DFT results

| crystal | symmetry | system | method | remark | result |
|---|---|---|---|---|---|
| AuCd3 intermetallic | Pm-3m, #221 | (1 1 1) surface, slab thickness = 4.9 Å | PBEsol | doubtful | DOS within ~0.2 eV of EF 0.527 states/eV per atom |
| tantalum lead selenide TaPbSe2 | P-6m2, #187 | (11-20) surface, slab thickness = 8.5 Å | SevenNet-0 (machine-learned potential) | - | specific surface energy 0.5 J/m² |
| orthorhombic MgGeN2 | - | (1 0 0) surface, slab thickness = 13.8 Å | PBEsol | - | CBM depth below vacuum 3.5 eV |
| cesium thallium tin chloride Cs3TlSn2Cl12 | P-4m2, #115 | - | LDA | doubtful | hole effective mass mh* harmonically averaged over directions 1.787 m_0 |
| ordered Ta0.5Nb0.5C | C2/m, #12 | (1 0 0) surface, slab thickness = 4.4 Å | RPBE | - | DOS within ~0.2 eV of EF 0.310 states/eV per atom |
| titanium tungsten telluride TiWTe8 | P422, #89 | - | PBEsol | - | V/N 28 Å^3/atom |
| WMoS3Se | - | sheet | HSE06 | doubtful | CBM depth below vacuum 4.1 eV |
| ordered In0.25Al0.75As | Cm, #8 | (0 1 0) surface, slab thickness = 8.2 Å | r²SCAN | doubtful: it includes the strain energy of another functional's geometry | specific surface energy 0.7 J/m² |
| ordered Hf0.5Zr0.5O2 | I-4m2, #119 | - | PBE | - | lattice parameter a 4.018 Å; cell parameter along the c axis 10.68 Å; density 6.428 g cm⁻³; average nearest-neighbour interatomic distance 2.075 Å; average distance between Zr and its 6 nearest neighbours 2.110 Å |
| Cd5S3Te2 | I-4m2 | (100) surface, 8.8 Å film | PBE | - | specific surface energy 0.2 J/m² |
| C15 NbCr2 | Fd-3m | Mo substituting for Cr, 1 in 16 | r2SCAN+rVV10 | doubtful | DOS within ~0.4 eV of EF 0.927 states/eV per atom |
| TaSnS2Se2 | P3m1 | - | PBE+D3(BJ) | - | lattice parameter a 3.575 Å; cell parameter along the c axis 11.86 Å |
| MoGeSi | I4mm | (110) surface, 9.3 Å film | PBEsol+SOC | - | computed VBM–CBM gap 0.0 eV |
| In2PBr | Pmn2_1, #31 | - | PBEsol+D3 | doubtful: the gap is so narrow that the bands may be inverted | electron effective mass 0.29 m_0 |
| MoSeTe | P6_3mc, #186 | - | PBE | - | hole effective mass mh* harmonically averaged over directions 1.181 m_0 |
| ordered Ga0.75Al0.25As | Cm, #8 | neutral gallium vacancy (site 1 of 3), 32-atom simulation cell | PW91 | doubtful: the moment doesn't fit the electron count, so bands are partly filled on this k-mesh | total magnetization of the cell 0.522 μ_B; max. atomic spin moment ms 0.087 μ_B |